Pt5AgZn6 (Cmmm), neutral Pt vacancy (V_Pt) (site 3 of 3), supercell of 36 atoms by DFT (r2SCAN) => density of states within about 0.4 eV of the Fermi energy 0.218 states/eV per atom
LaPtSiGe (Amm2) by DFT (r2SCAN) => density of states within about 0.4 eV of the Fermi energy 0.337 states/eV per atom, E_mix (ref. LaPtSi2 and LaPtGe2, both Cmcm) 9.534 meV/atom
Ca2MnNi3As4 (C222), substitutional Bi impurity at the As site (Bi_As) (site 1 of 3), 1 out of 12 by optPBE-vdW => density of states within about 0.4 eV of the Fermi energy 0.525 states/eV per atom, spin polarization ratio near the Fermi energy 2.63 %, total spin magnetic moment of the cell 10.15 μ_B, maximum local spin moment 3.174 μ_B
PbO2 (Pnma), substitutional Te impurity at the Pb site (Te_Pb), 1 out of 8 by TPSS => density of states within about 0.4 eV of the Fermi energy 0.126 states/eV per atom
Mg3Ge2 (P43212) by DFT (LDA) => density of states within about 0.4 eV of the Fermi energy 0.328 states/eV per atom
TiV5Sn2 (P-4m2), neutral vanadium vacancy (Vac_V) (next to 2 Ti), supercell of 32 atoms by DFT (r2SCAN) => density of states within about 0.4 eV of the Fermi energy 1.171 states/eV per atom
TaS2 (R-3m), substitutional Te impurity at the S site (Te_S) (site 2 of 2), 1 out of 16 by DFT (LDA) => density of states within about 0.4 eV of the Fermi energy 0.450 states/eV per atom
Nb3S4 (P63/m), Mo substituting for Nb, 1 in 12 by TM => density of states within about 0.4 eV of the Fermi energy 0.390 states/eV per atom